Calculated properties

crystal; space group; system; method; result
monoclinic In2KTlO2; No. 8; pressure: 2 GPa; r2SCAN meta-GGA; "d_max from Tl to its first coordination shell 3.722 Å; volumetric change -6.523 %"
monoclinic TlKO; No. 12; uniaxial strain ∥ [010]: -1.2%; DFT (PBEsol); "d_max from Tl to its first coordination shell 2.413 Å; mean strain normal to the load axis 0.295 %"